Computed values

1. hydroxylated α-cristobalite SiO₂(101) (single silanols, 4.9 OH/nm²), C atom (in C3H10NOSi; bonded to 3 H and Si) of the adsorbed product of the step O-SiMe2(NMe2)* + H2O → O-SiMe(NMe2)(OH)* + CH4 (earlier: SiMe2(NMe2)2 binds at O-H and loses NMe2 as HNMe2), adsorbed at an areal density of 0.61/nm²: r2SCAN ΔSCF on r2SCAN+rVV10 geometries (remark: not checked against measurements; the product may have lower forms) ΔBE(C 1s) relative to C bonded to 3 H and 1 Si in Me2Si(NMe2)2(g) 0.55 eV, C 1s XPS binding energy shift due to initial-state effects, relative to C attached to 3 H and Si in bis(dimethylamino)dimethylsilane (BDMADMS) vapor 0.89 eV, ΔE_final(C 1s) (screening part of the BE shift, vs C bonded to 3 H and Si in gas-phase SiMe2(NMe2)2) -0.34 eV
2. uncovered (110) face of tungsten, C atom (in C8H13Pt; bonded to 3 H and Pt, and to W of the surface) of reacted Pt(MeCp)Me3 (split into C8H13Pt (on W) and CH3 (on W)), adsorbed at an areal density of 0.88/nm²: RPBE ΔSCF on r2SCAN+rVV10 geometries (remark: not checked against measurements; other products may be lower) C 1s core-level shift (CLS) referenced to C bonded to 3 H and Pt in a free MeCpPtMe3 molecule, with the adsorbate-free substrate's work function added -0.63 eV